{"formula": "In7P2Sb5", "sg": "Cm", "case": "neutral missing phosphorus atom (site 2 of 2), 42-atom supercell, elemental reference states", "xc": "vdW-DF-cx", "remark": "doubtful: it includes the strain energy of another functional's geometry", "ΔEf [eV]": 1.64}
{"formula": "ZrSnS2Se2", "sg": "Cc", "case": "neutral Se vacancy (next to 2 Sn and 1 Zr), 24-atom cell, from the pure elements", "xc": "PET-MAD-S 1.6 (machine-learned potential)", "ΔEf [eV]": 1.40}
{"formula": "HfAsO4F", "sg": "C2/m", "case": "neutral missing arsenic atom, 28-atom supercell, elemental reference states", "xc": "r2SCAN meta-GGA", "ΔEf [eV]": 9.73}
{"formula": "TiCrIr6", "sg": "P4/mmm", "case": "neutral chromium-on-titanium antisite, 32-atom supercell, elemental reference states", "xc": "DFT (PBEsol)", "ΔEf [eV]": 2.05}
{"formula": "Ti9NbZn2", "sg": "P4/mmm", "case": "neutral Ti vacancy (site 2 of 4), 24-atom cell, from the pure elements", "xc": "PET-MAD-S 1.6 (machine-learned potential)", "ΔEf [eV]": 1.77}
{"formula": "Fe4PtPd3", "sg": "Pmma", "case": "neutral missing iron atom (site 2 of 2), 32-atom supercell, elemental reference states", "xc": "r2SCAN meta-GGA", "remark": "doubtful: it includes the strain energy of another functional's geometry", "ΔEf [eV]": 1.14}
{"formula": "InAl5As5Sb", "sg": "Cm", "case": "neutral missing arsenic atom (site 2 of 5), 36-atom supercell, elemental reference states", "xc": "HSE06 hybrid DFT", "remark": "doubtful: it includes the strain energy of another functional's geometry", "ΔEf [eV]": 4.00}
{"formula": "AgAu3Sn", "sg": "C2/c", "case": "neutral gold-on-tin antisite, 30-atom supercell, elemental reference states", "xc": "r2SCAN meta-GGA", "remark": "doubtful: this method may have relaxed the cell to another structure than the given one", "ΔEf [eV]": 0.09}